Calculated properties

With RPBE on rescaled r2SCAN geometries, we obtain for an additional F atom in a-Ti47N33O20 (mean over cells, most stable site half filled in equilibrium with ideal F2 gas) (remark: not checked against measurements; a site's energy may be too low, if the glass itself settled; a most stable site has a host atom moved to another place, and a lower one may have been missed; the glass itself settled at a site, which makes this unsure; a cell of the glass isn't fully settled; a learned potential made the glass) a decimal logarithm of the gas-phase pressure in bar at 25 °C of -138.0, a decimal logarithm of the gas-phase pressure in bar at 100 °C of -108.5 and a decimal logarithm of the gas-phase pressure in bar at 400 °C of -56.5.
Calculations on SiMe3Cl adsorbed on bare tetragonal SrTiO3(001), TiO2-ended (coverage 0.83 per nm², intact) with r2SCAN+rVV10 (remark: the real surface's reconstruction is left out; at best metastable, as a reacted form is lower in r2SCAN+rVV10) yield a net charge of the adsorbed species by Bader partitioning of 0.03 e and an adsorption-induced change in vacuum level, ΔE_vac of -0.64 eV.
With ωB97X-D3(BJ), we obtain for an intermediate formed when In(C2H5)2F undergoes gas-phase ligand exchange with Zn(C2H5)2 to yield In(C2H5)3 and Zn(C2H5)F (singlet, with both the old and the new bonds) a Zn-F internuclear distance for the bond formed in going from reactants to products of 2.01 angstrom and a MBO of the Zn–F bond that forms in the reaction of 0.41.
With DFT-r2SCAN, we obtain for H_i point defect near the interface of a-La2O3 on a-HfO2 (5.3 Å into the amorphous La2O3 from interface 2, bonded to 1 La + 1 O at charge +1, bonded to 3 La at charge -1) (remark: one site in one model; a metastable level in HSE06; includes a wider rearrangement of the stack; the H stays a proton, with its electrons on the stack's own atoms; the same calculation in HSE06 missed its lab check) a thermodynamic transition level ε(+1/0) relative to the valence band maximum of amorphous La2O3 of 3.53 eV and a thermodynamic transition level ε(0/-1) relative to the valence band maximum of amorphous La2O3 of 0.95 eV.